Calculated properties

Crystal, System, Theory, Remark, Binding energy Eb of the copper 2p3/2 level with respect to the Fermi energy after calibration to one experimental line [eV], ΔBE(Cu 2p3/2) vs. the substrate peak [eV]
pristine Cu(111), "surface Cu atom (bonded to 9 Cu, and to N of the adsorbate; 0.2 Å above the adsorbate-free surface's top heavy atom) beside reacted (3-dimethylaminopropyl)dimethylindium (split into C6H15InN (on Cu) and CH3 (on Cu)), coverage 1.14 per nm²", PBEsol ΔSCF on r²SCAN+rVV10 geometries, "its lab check passed, but had no case like this; other products may be lower", 932.43, -0.38